First-principles data

* the reaction H2* → 2 H* on Mo(110) precovered with 3.6 Br per nm², 1.12 nm² cell: rev-vdW-DF2 (remark: not checked against measurements) reaction energy (each species adsorbed separately) -0.97 eV
* clean (0001) surface of ruthenium, reaction [C5H14NSi]* + Ti(NMe2)4 → NMe2* + [C5H14NSi]Ti(NMe2)3* (Ti(NMe2)4 = tetrakis(dimethylamido)titanium) at a full inhibitor layer of (dimethylamino)trimethylsilane (bound by SiMe3(NMe2) → SiC5H14N* + ½ H2; 1.9 per nm²), simulation cell cross-section 1.57 nm²: rev-vdW-DF2//r²SCAN+rVV10 (remark: not checked against measurements) reaction energy (from the separated reactants to the adsorbed products) 0.30 eV